DFT results

β-Si<sub>3</sub>N<sub>4</sub>(0001) with 6.0 OH/nm² and 6.0 NH/nm², bis(cyclopentadienyl)dihydridomolybdenum adsorbed, surface cell area 1.50 nm² / HSE06-D3(BJ)//r²SCAN+rVV10 (remark: not checked against measurements; the slab has a lower form) / molecular ΔE<sub>ads</sub> (negative for binding): -0.93 eV